{"formula": "non-crystalline InGaZnO4", "case": "O atom (bonded to 2 Ga and 2 Zn; to 2 Ga and 1 Zn without the defect; 3.65 Å from the defect) at interstitial H (charge -1; as a hydroxyl; nearest metals Zn at 2.4 Å, Zn at 2.4 Å, Zn at 2.5 Å, In at 2.7 Å and Ga at 2.8 Å)", "xc": "r2SCAN", "remark": "such values missed their lab check; a learned potential made the glass; metals trap two of the electrons, and in HSE06 such forms are almost never as stable as charge +1; includes a lasting rearrangement of the glass", "¹⁷O quadrupole coupling constant (C_Q) [MHz]": -2.79, "asymmetry ηQ of the quadrupole coupling tensor": 0.85}